Q: What does r²SCAN+rVV10 give for a surface Ru atom (bonded to H, O and 9 Ru; 1.1 Å below the adsorbate-free surface's top heavy atom; one of 3 alike) beside reacted SiHMe3 (split into C3H9Si (on O) and H (on Ru)) on Ru(0001)-(2×2) with 0.25 ML of O in hcp sites (adsorbate coverage of 0.99 per nm²) (remark: other products may be lower)?
A: The d(Ru–H) is 1.89 angstrom, the d(Ru–O) is 2.00 angstrom, the lower end of the Ru–Ru bond-length range is 2.58 angstrom and the longest Ru-Ru bond distance is 2.83 angstrom.

Q: What does r²SCAN+rVV10 give for a surface Ru atom (bonded to H, 6 Al and 4 Ru; level with the adsorbate-free surface's top heavy atom; one of 2 alike) beside reacted AsH3 (split into AsH (on Al and Ru) and 2 × H (on Ru)) on clean (110)-oriented RuAl surface (adsorbate coverage of 1.00 per nm²) (remark: other products may be lower)?
A: The d(Ru–H) is 1.83 angstrom, the shortest Ru–Al bond is 2.55 angstrom, the Ru-Al bond length (max) is 2.62 angstrom, the lower end of the Ru–Ru bond-length range is 2.96 angstrom and the longest Ru-Ru bond distance is 3.01 angstrom.